r2SCAN meta-GGA predicts that amorphous In80W20 oxide (remark: a learned potential made the glass) has a zero-frequency dielectric constant of 14.9.

r2SCAN meta-GGA gives ZnO–In₂O₃–Al₂O₃ glass (57.1 mol% ZnO, 27.9 mol% In₂O₃, 15 mol% Al₂O₃) (remark: a learned potential made the glass) a zero-frequency dielectric constant of 13.4.

r2SCAN meta-GGA gives Hf₀.₇₂Si₀.₂₈O₁.₅₃N₀.₃₁ glass (remark: a learned potential made the glass) a zero-frequency dielectric constant of 17.0.

r2SCAN+rVV10 predicts that amorphous Si66B34 oxynitride with 60% N (remark: a learned potential made the glass) has a material density of 2.538 g cm⁻³, a modulus of elasticity in tension of 147 GPa, an average cation CN of 3.66, a mean bond length of 1.629 Å and an energy of formation of -1.62 eV per atom.

r2SCAN meta-GGA gives SnO₂–MgO–GeO₂ glass (60 mol% SnO₂, 24 mol% MgO, 16 mol% GeO₂) (remark: a learned potential made the glass) a zero-frequency dielectric constant of 12.8.

a learned potential predicts that Si₀.₅₈Al₀.₂₈Y₀.₁₄O₀.₉₇N₀.₅₅ glass has a mass density ρm of 3.170 g cm⁻³, a number density of 80.80 atoms/nm³ and an average cation coordination of 4.423.

r2SCAN meta-GGA predicts that Se₈₁Sb₁₂Ge₇ glass (remark: a learned potential made the glass) has a zero-frequency dielectric constant of 10.5.

r2SCAN+rVV10 gives amorphous In76Zn18Hf6 oxide (remark: a learned potential made the glass) a material density of 6.944 g cm⁻³, a modulus of elasticity in tension of 115 GPa, an average cation CN of 5.47, a mean bond length of 2.138 Å and an energy of formation of -1.89 eV per atom.

r2SCAN+rVV10 predicts that TiO₂-HfO₂ glass (molar ratio 81:19) (remark: a learned potential made the glass) has a material density of 5.109 g cm⁻³, a modulus of elasticity in tension of 135 GPa, an average cation CN of 5.86, a mean bond length of 1.981 Å and an energy of formation of -3.38 eV per atom.

a learned potential predicts that Se₅₄.₅As₂₄Ge₁₁.₅Sb₁₀ glass has a mass density ρm of 4.432 g cm⁻³, a number density of 32.73 atoms/nm³ and a mean number of nearest neighbours per atom of 2.607.

r2SCAN meta-GGA predicts that SiO₂–Na₂O–B₂O₃–P₂O₅ glass (83.7 mol% SiO₂, 7 mol% Na₂O, 4.7 mol% B₂O₃, 4.7 mol% P₂O₅) (remark: a learned potential made the glass) has a zero-frequency dielectric constant of 4.26.

r2SCAN+rVV10 gives Bi₂O₃–HfO₂–TeO₂ glass (24.2 mol% Bi₂O₃, 38.5 mol% HfO₂, 37.3 mol% TeO₂) (remark: a learned potential made the glass) a material density of 7.823 g cm⁻³, a modulus of elasticity in tension of 60.8 GPa, an average cation CN of 5.40, a mean bond length of 2.172 Å and an energy of formation of -2.04 eV per atom.

r2SCAN meta-GGA gives amorphous Al50Si35La15 oxynitride with 21% N (remark: a learned potential made the glass) a ΔEf of -2.72 eV per atom.

r2SCAN meta-GGA gives La₀.₃Y₀.₂₈Zr₀.₂₃Sr₀.₁₉O₀.₉₄N₀.₃₈ glass (remark: a learned potential made the glass) a zero-frequency dielectric constant of 23.0.

r2SCAN with HSE06's shift gives Y₂O₃–HfO₂–ZrO₂ glass (24.2 mol% Y₂O₃, 38.5 mol% HfO₂, 37.3 mol% ZrO₂) (remark: a learned potential made the glass) a calculated optical band gap Eg from the Tauc plot of 5.39 eV and an optical constant n at 633 nm of 2.083.

r2SCAN meta-GGA gives HfO₂–Ta₂O₅–SiO₂ glass (74.9 mol% HfO₂, 11.7 mol% Ta₂O₅, 13.4 mol% SiO₂) (remark: a learned potential made the glass) a zero-frequency dielectric constant of 15.7.

r2SCAN with HSE06's shift gives In₂O₃–GeO₂ glass (60 mol% In₂O₃, 40 mol% GeO₂) (remark: a learned potential made the glass) an optical constant n at 633 nm of 2.040.

r2SCAN meta-GGA predicts that amorphous Sn56In34Si10 oxide (remark: a learned potential made the glass) has a zero-frequency dielectric constant of 13.6.

r2SCAN meta-GGA gives Se₆₀Ge₂₃In₁₇ glass (remark: a learned potential made the glass) a zero-frequency dielectric constant of 14.4.

r2SCAN meta-GGA gives amorphous Ta73Hf19Nb8 oxide (remark: a learned potential made the glass) a zero-frequency dielectric constant of 18.8.

r2SCAN with HSE06's shift predicts that Se₆₁As₃₉ glass (remark: a learned potential made the glass; this method failed a lab check: Tauc gap, between like materials) has a calculated optical band gap Eg from the Tauc plot of 1.54 eV.

r2SCAN with HSE06's shift gives amorphous B42Al28Ge22P8 oxide (remark: a learned potential made the glass) a calculated optical band gap Eg from the Tauc plot of 5.89 eV and an optical constant n at 633 nm of 1.581.

r2SCAN+rVV10 gives In₂O₃-WO₃-Ga₂O₃ glass (molar ratio 65.8:29.1:5.1) (remark: a learned potential made the glass) a material density of 6.910 g cm⁻³, a modulus of elasticity in tension of 89.3 GPa, an average cation CN of 5.51, a mean bond length of 2.091 Å and an energy of formation of -1.91 eV per atom.

r2SCAN+rVV10 gives amorphous Sn46Si21W18Zn15 oxide (remark: a learned potential made the glass) a material density of 5.551 g cm⁻³, a modulus of elasticity in tension of 88.3 GPa, an average cation CN of 5.09, a mean bond length of 1.939 Å and an energy of formation of -2.07 eV per atom.